amorphous InGaZnO4 with a surface OH density of 6.9 nm⁻², band of the O-H stretch of hydrogen-bonded OH bonded to two Zn (one mode per cell) at the reacting site before the step O-H* + O-SiH2(NHtBu)* → (O)2SiH2* + tBuNH2 (earlier: SiH2(NHtBu)2 binds at O-H and loses NHtBu as tBuNH2), in-plane cell area of 1.2 nm² by DFT (PBEsol) (remark: not checked against measurements; one small patch, and a learned potential made the glass) → infrared intensity per cell for polarization perpendicular to the surface 25 km/mol
cubic titanium mononitride (space group Fm-3m), Ca diffusion via vacancies, at a Ti lattice site with a paired Ti vacancy, rich limits bounded by the pure elements or by spontaneously forming vacancies, no competing compounds included by optB86b-vdW on r²SCAN geometries (remark: the same calculation in r2SCAN missed its lab check; diffusion in real samples may be far faster) → diffusion activation energy at the equilibrium vacancy concentration under Ti-rich conditions 6.23 eV, diffusion activation energy at the equilibrium vacancy concentration under N-rich conditions 3.71 eV
gallium(III) arsenide, Be on the Ga site paired with an As monovacancy, charge 0, atom: Be with 3 As at 2.21 Å, part of the defect by DFT (r2SCAN) (remark: the vacancy's electrons may be shared out unevenly) → QTAIM atomic charge of Be in the ground state 1.55 e
gallium(III) nitride, interstitial Ta, +3 charge state, 1 × 10²⁰ defects per cm³, excluding scattering by free carriers, isotropic average by HSE06 (partly with r²SCAN force constants) + T-matrix and Boltzmann transport (remark: the same calculation in r2SCAN missed its lab check on dopants that give free carriers; the defect's scattering is probably a little low; rough, as a distortion around the defect is nearly unstable) → phonon thermal conductivity at 200 K 50.6 W/m·K, phonon thermal conductivity at 400 K 38.7 W/m·K, phonon thermal conductivity at 600 K 32.4 W/m·K
NH3-promoted aqueous Ge-Ge hydrolysis in germanium modeled as the Ge(OH)3-GeH3 cluster, with 3 extra explicit water molecules and 1 M etchant, via an associative route by ωB97M-V/SMD//B3LYP-D4 (remark: this method missed its lab check; the change with temperature is unreliable; ωB97M-V's barriers for Ge and SiGe are far above those from measured etch rates) → effective activation Gibbs energy at 80 °C (maximum rise above the lowest preceding minimum, reactants included) 123.2 kJ mol⁻¹, log10(k_Eyring/s⁻¹) per bond at 80 °C with 1 mol/L etchant -5.4
NO on the fluorinated (111) surface of bixbyite Y2O3 carrying 3.1 bridging F atoms per nm², molecularly adsorbed at 0.52 per nm² by ωB97M-V//r²SCAN+rVV10 (remark: not checked against measurements) → adsorption energy, negative when adsorption is favourable -0.25 eV
cubic ruthenium monosilicide (space group Pm-3m), Ti on the Ru site by DFT (r2SCAN) → q_Bader(Ti) 1.17 e, Ti site moment, m(Ti) 1.07 μB, Ω_rel 3.8 Å3, closest Ti-Si contact 2.56 Å, closest Ti-Ru contact 2.94 Å
reaction Zr(CH3O)(MeCp)2(CH3)* → Zr(MeCp)2(CH3)* + CH3O* on Si-terminated ZrSi2(021) (axes c < a < b) by rev-vdW-DF2 (remark: this method missed its lab check; an earlier saddle may be higher; only an estimate, as no saddle converged) → energy barrier for the surface reaction from the adsorbed initial state 0.86 eV, apparent activation energy relative to the gas-phase reactant -0.56 eV
bilayer of BiTeI (Te-Bi-I from the bottom) on BiTeI (I-Bi-Te from the bottom) sliding from AcB CbA to AcB AcB stacking, site order: bottom to top, uppercase = anion by DFT (LDA) (remark: not checked against measurements) → in-plane lattice parameter a constrained to the monolayer value 4.281 Å, sliding barrier (out of AcB AcB stacking) 63.97 meV per unit cell, sliding barrier per area (out of AcB AcB stacking) 4.030 meV/Å², sliding barrier (out of AcB CbA stacking) 12.48 meV per unit cell, peak interlayer shear stress (out of AcB AcB stacking) 773 MPa
a free-standing (101) film of 6 cation layers cut from tetragonal (P42/nmc) HfO2, indexed on a 3.6 × 3.6 × 5.2 Å cell, with 2 H2O taken up on each face, doped with 2 Y for Hf and 1 O vacancy per 45 Å² cell, dopants in the second cation layer at the face with the lower vacuum level before doping by r²SCAN on r²SCAN+rVV10 geometries (remark: not checked against measurements; sensitive to the arrangement of H) → vacuum-level shift on doping at the face where the level was initially higher minus that at the face where it was initially lower 1.30 eV
non-crystalline Ga-Zn oxide of metal composition Ga:Zn = 1:1, O atom (bonded to 2 Ga and 2 Zn; 3.00 Å from the defect) at an O vacancy with one H 2.2 Å away (charge -1; as H on metal; the missing O was bonded to 1 Ga and 3 Zn; the metals nearest to the vacant site are Ga at 1.5 Å, Zn at 1.7 Å, Zn at 1.8 Å, Zn at 2.0 Å and Ga at 3.3 Å) by DFT (r2SCAN) (remark: not checked against measurements; a learned potential made the glass; metals trap two of the electrons; without the cell's charged background, about 0.2 eV higher per unit of positive charge; with the core hole its sign may differ) → ΔEB(O 1s, initial state) with respect to the pristine-film O average 0.26 eV, ΔEB(O 1s, initial state) with respect to the same site in the defect-free cell 0.11 eV
aqueous-phase scission of the germanium–silicon bond in GeH2(OH)-SiH3 (a molecular model for SiGe) by the NH2O⁻ ion, with 3 extra explicit water molecules and 1 M etchant, via an associative route by PBE0-D3(BJ)/SMD//B3LYP-D4 (remark: this method missed its lab check) → free energy of the product complex with respect to the isolated reactants at 25 °C 4.1 kJ mol⁻¹
N on O's site near the interface of amorphous HfO2 on amorphous InGaZn4O7, 4.0 Å into the amorphous InGaZn4O7 from interface 2, at a site bonded to 1 Ga + 2 Zn, Fermi level at the VBM of amorphous InGaZn4O7, against N2 molecules and O2 molecules by hybrid DFT (HSE06) (remark: one site in one model; includes a wider rearrangement of the stack; not converged with the cell's size; an unsure charge correction; not checked against measurements) → formation energy of the +5 charge state -4.73 eV
ZrO2 in space group Pca2₁ (No. 29), epitaxial constraint: polar phase (101), biaxial strain 0%, orientation chosen by lowest energy for this phase by HSE06 on r²SCAN+rVV10 geometries (remark: not checked against measurements) → relative energy with respect to the ferroelectric Pca2_1 film 0.0 meV per formula unit
tetragonal zirconium orthosilicate (space group I4_1/amd), P on the Si site paired with a Si monovacancy, charge -3, atom: P with 4 O at 1.53 to 1.55 Å, part of the defect by DFT (r2SCAN) → QTAIM atomic charge of P in the ground state 3.75 e
hydroxyl-covered (0001) face of alpha-Al2O3 with 15.3 bridged OH groups/nm², band of the O-H stretch of weakly hydrogen-bonded OH bonded to two Al (the higher in wavenumber of 2 such; one mode per cell) at the reacting site before the step O-SiMe3* + Al2Me6 → O-Al2Me5* + SiMe4 (earlier: SiMe3(NMe2) binds at O-H and loses NMe2 as HNMe2), in-plane cell area of 1.4 nm² by DFT (PBEsol) → average length of the bonds undergoing the stretching vibration 0.967 Å
elemental silicon, interstitial Ti, charge 0, spin 1, about C3v symmetry, nucleus: Si with 4 Si at 2.35 to 2.42 Å and 1 Ti at 2.75 Å, 2.75 Å from the atom with the most spin, mean of 3 alike by PBEsol on HSE06 geometries (remark: the ground state is unsure; the isotropic part lacks core polarization) → Fermi-contact hyperfine coupling a for silicon-29 -1.11 MHz, ²⁹Si anisotropic HFCC A_aniso (A∥ = A_iso + 2A_aniso) -4.45 MHz
hexagonal tantalum mononitride (space group P-6m2), Rh diffusion via vacancies, substituting for N, as a complex with a vacant N site by RPBE on r²SCAN geometries (remark: the same calculation in r2SCAN missed its lab check) → Q at fixed vacancy concentration 2.66 eV
H loss from cyclo[CH(O)CHCHCHCH]* to the surface, giving cyclo[CCHCH(O)CHCH]* + H*, on Rh(100) by r²SCAN+rVV10//rev-vdW-DF2 (remark: the same calculation in rev-vdW-DF2 missed its lab check) → energy barrier for the surface reaction from the adsorbed initial state 0.90 eV
4H-carborundum, P on the Si site paired with a C monovacancy, hexagonal Si site plus cubic (k) C site, M(q = 0) = 1 μ_B, M(q = -1) = 0 μ_B by DFT (r2SCAN) → generalized coordinate change ΔQ, charge states 0/-1 2.02 amu^½ Å, largest atomic displacement between the 0 and -1 charge states 0.29 Å
sphalerite (zinc(II) sulfide), Bi on the Zn site by DFT (r2SCAN) → nearest-neighbour distance dNN of Bi (neighbour: S), charge 0 2.62 Å, displacement of Bi from the lattice site in charge state 0 0.72 Å, nearest-neighbour distance dNN of Bi (neighbour: S), charge -1 2.66 Å, displacement of Bi from the lattice site in charge state -1 0.92 Å
inward diffusive transport of N at the mixed Al–Ir termination of IrAl(110), θ_N = 5.9 nm⁻² (3 atoms/cell), least-bound adatom, IS: lowest on-surface minimum, FS: lowest subsurface minimum at depth ≤ 2.15 Å, rest of the adlayer still adsorbed by RPBE + harmonic transition-state theory on rescaled rev-vdW-DF2 geometries and vibrations (remark: not checked against measurements; the layer reconstructs the surface, and other reconstructions may be lower; metastable, as a structure with two adatoms bonded lies lower; a lower route may have been missed; the saddle leads to a state with another adatom moved) → lg(k/s⁻¹) at 200 °C -5.2, lg(k/s⁻¹) at 300 °C -2.0, lg(k/s⁻¹) at 400 °C 0.2
single I_Sc defect 2.6 Å beneath the Sc-terminated ScSi(010) surface, unit-cell axes c < a < b by BEEF-vdW on rescaled rev-vdW-DF2 geometries (remark: the same calculation in rev-vdW-DF2 missed its lab check on pure metals; reference state: run without spin, though it may be magnetic; reference state: metastable, as a structure with a displaced host atom lies lower) → segregation energy E_seg with respect to the same type of site at a depth of 4.8 Å (negative if this site is favoured) -0.04 eV
gaseous InCl(AsH3), name: (arsine)chloroindium by binary-encounter-Bethe (BEB) theory on G0W0 levels//ωB97X-D3(BJ) (remark: not checked against measurements) → total EI cross section (10 eV) 0.214 Å², total EI cross section (12 eV) 1.31 Å², total EI cross section (15 eV) 3.61 Å², total EI cross section (20 eV) 7.02 Å², total EI cross section (30 eV) 11.1 Å², total EI cross section (50 eV) 13.8 Å²
amorphous Ga-Zn oxide (Ga:Zn = 2:1), O atom (neighbours Ga at 1.88 Å (which has 4 O), Ga at 1.91 Å (4 O), Zn at 1.93 Å (3 O); 2.98 Å from the defect) at an O vacancy (charge +2; the missing O was bonded to 2 Ga and 1 Zn; nearest metals Zn at 2.6 Å, Zn at 3.0 Å, Ga at 3.1 Å, Ga at 3.2 Å and Ga at 3.6 Å) by r²SCAN ΔSCF (remark: not checked against measurements; a learned potential made the glass; without the cell's charged background, about 0.2 eV higher per unit of positive charge) → core-electron binding energy shift ΔCEBE of O 1s from the O mean in the defect-free film 0.86 eV
amorphous SiO2 with one OH group to six Si (modelled as Si36O75H6), reaction Si-O + H2S → Si-SH + H-O of one molecule with one Si-O bond, lowest found in a search over such bonds by PBE0-D3(BJ) on r²SCAN+rVV10 geometries (remark: barely checked against measurements; the glass is a bond-switching model; probably about 0.2 eV too low, to judge by coupled cluster on molecules) → saddle-point energy (isolated molecule + pristine glass taken as zero) 0.95 eV
SiO2 on Si0.5Ge0.5(001) strained to the silicon lattice, Si dangling bond (backed by two Si and one Ge, a centre of the Pb family) near the interface, 0.9 Å into the Si0.5Ge0.5 from interface 1, total charge 0, reaction: Si-F + H2O → Si-OH + HF by r²SCAN + harmonic transition-state theory (remark: one path at one site in one model; only H's modes are counted, with one too many at the saddle; no tunnelling; not checked against measurements) → deuterium kinetic isotope effect (kH/kD) for the backward reaction at 125 °C 1.7, deuterium kinetic isotope effect (kH/kD) for the backward reaction at 400 °C 1.4
Ni interstitial in a-MgAl2O4, charge -1, Fermi level at the gap centre, ⟨lowest-energy site⟩ averaged over the simulation cells by DFT (r2SCAN) (remark: not checked against measurements; a learned potential made the glass) → dissolution energy relative to bulk Ni 4.29 eV, solution energy referenced to the isolated Ni atom -0.30 eV
bilayer of PtSSe (S-Pt-Se from the bottom) on PtSSe (Se-Pt-S from the bottom) in AcB BcA stacking, site order: bottom to top, uppercase = anion by optB86b-vdW (remark: not checked against measurements; sensitive to the choice of valence shells) → energy relative to AcB CaB stacking 127.74 meV per unit cell, vdW gap d_vdW (atomic plane to atomic plane) 3.610 Å
amorphous Ga-Zn oxide (Ga:Zn = 5:1), Zn atom (bonded to 4 O; 3.48 Å from the defect) at an O vacancy (charge 0; the missing O was bonded to 2 Ga and 1 Zn; nearest metals Ga at 1.3 Å, Zn at 1.8 Å, Ga at 2.4 Å, Ga at 2.9 Å and Zn at 3.5 Å) by DFT (r2SCAN) (remark: not checked against measurements; a learned potential made the glass; with the core hole its sign may differ) → ΔEB(Zn 1s, initial state) with respect to the pristine-film Zn average -0.44 eV, ΔEB(Zn 1s, initial state) with respect to the same site in the defect-free cell -0.88 eV
Sr,Nb-codoped polar orthorhombic HfO2 (Pca2₁) with 6.25% Sr and 12.5% Nb on the cation sites, 0 GPa, Hf26Nb4Sr2O64 quasirandom supercell, single configuration by r²SCAN+rVV10 → crystal volume per cation-sublattice site 33.61 Å3, mean polar shift of the anions from ideal fluorite positions 0.262 Å
Sn_Ga near the a-SiO2/a-InGaZnO4 interface (model 2), 2.5 Å into the amorphous InGaZnO4 from interface 1, at a site bonded to 4 O, Fermi level at the VBM of amorphous InGaZnO4, against grey Sn and α-Ga by HISS (remark: one site in one model; includes a wider rearrangement of the stack; a hybrid's energy for a metal is a doubtful reference; not checked against measurements) → formation energy of the +1 charge state -1.72 eV